{"compound": "vacancy-ordered double perovskite rubidium hafnium chloride", "method": "DFT-LDA", "average high-frequency dielectric constant": 2.816, "n_avg (long-wavelength limit, mean over directions)": 1.678, "birefringence (ne − no)": 0.000}
{"compound": "ordered Pt2Ge0.5Si0.5", "space_group": "C2/m", "system": "(100) surface plane, 10.0 Å thick film", "method": "PET-OMAD-S (machine-learned potential)", "surface energy [J m⁻²]": 1.4}
{"compound": "Ni3Pb2S2", "space_group": "R-3m", "system": "As substituting for Pb (8-fold site), 1 in 8", "method": "PET-MAD-S 1.6 (machine-learned potential)", "substitution energy E_sub [eV]": 0.7}
{"compound": "ScRuGe", "space_group": "P-62m", "system": "(10-10) surface plane, 17.8 Å thick film", "method": "r²SCAN", "mean density of states in a window of roughly ±0.2 eV centred on EF [states/eV per atom]": 0.425}
{"compound": "NbAs", "space_group": "I41md", "system": "(110) surface, 3.6 Å film", "method": "DFT-LDA", "remark": "doubtful: it includes the strain energy of another functional's geometry", "surface energy [J m⁻²]": 2.1}
{"compound": "Cs2PtCl3Br3", "space_group": "R3m", "method": "GGA-PBE", "theoretical band gap [eV]": 1.8}
{"compound": "KFe2As2", "space_group": "I4/mmm", "system": "neutral As on the Fe site, calculated in a cell of 25 atoms", "method": "GGA-PBEsol", "mean radial displacement of the defect's first coordination shell (positive outward) [Å]": 0.088, "largest host-atom relaxation distance [Å]": 0.338}
{"compound": "Pb5S3SeTe", "space_group": "R3m", "system": "(11-20) surface plane, 8.6 Å thick film", "method": "GGA-PBE", "valence band maximum below the vacuum level [eV]": 4.6}
{"compound": "GaAlN2", "space_group": "R3m", "system": "(11-20) surface, 7.8 Å film", "method": "PBE0@PBE", "electron affinity χ [eV]": 3.0}
{"compound": "KSrCO3F", "space_group": "P-6m2", "system": "(11-20) surface, 13.1 Å film", "method": "PBE+D3(BJ)", "electron affinity χ [eV]": 1.8}
{"compound": "CuZr2Sb3", "space_group": "P-4m2", "system": "neutral Sb vacancy (8-fold site), 24-atom cell", "method": "GGA-PBE", "mean density of states in a window of roughly ±0.4 eV centred on EF [states/eV per atom]": 0.622}
{"compound": "Sn3GeO8", "space_group": "I-42m", "method": "GGA-PBEsol", "theoretical band gap [eV]": 0.7}
{"compound": "HfTa2C3", "space_group": "P-3m1", "system": "(10-10) surface plane, 8.3 Å thick film", "method": "PET-OMat-S (machine-learned potential)", "surface energy [J m⁻²]": 3.5}
{"compound": "tantalum disilicide", "space_group": "P3_112", "system": "neutral H interstitial, in the silicon-rich limit, using a cell of 27 atoms", "method": "GGA-PBE", "formation energy [eV]": 1.0}
{"compound": "NiCuAl2", "space_group": "P4/mmm", "method": "GGA-PBEsol", "lattice parameter a [Å]": 2.891, "unit cell dimension c [Å]": 5.875, "volumetric mass density [g/cc]": 5.960, "mean nearest-neighbour distance [Å]": 2.498, "shortest interatomic distance d_min [Å]": 2.479}
{"compound": "Heusler AuAgZn2", "method": "GGA-PBEsol", "mean density of states in a window of roughly ±0.2 eV centred on EF [states/eV per atom]": 0.235, "mean magnitude of the group velocity on the Fermi surface [10⁵ m/s]": 14.31}